Compound	Case	Theory	Remark	Defect level above the GaN VBM for a change of charge from +3 to +2 with atoms frozen in the initial-state geometry [eV]	Ionic relaxation energy in charge state +2 after a vertical transition from charge state +3 [eV]	Defect level above the GaN VBM for a change of charge from +2 to +3 with atoms frozen in the initial-state geometry [eV]	Ionic relaxation energy in charge state +3 after a vertical transition from charge state +2 [eV]	1D configuration coordinate offset ΔQ, charge states +3/+2 [amu^½ Å]
a Ga vacancy near the interface of HfO2 on GaN(0001)	1.6 Å into the GaN from interface 2, the N face, (000-1), of GaN against HfO2, at a site bonded to 4 N	HSE06	one site in one model; a metastable level; includes a wider rearrangement of the stack; not converged with the cell's size; this method missed its lab check; includes rebonding	2.28	1.38	0.15	0.75	4.8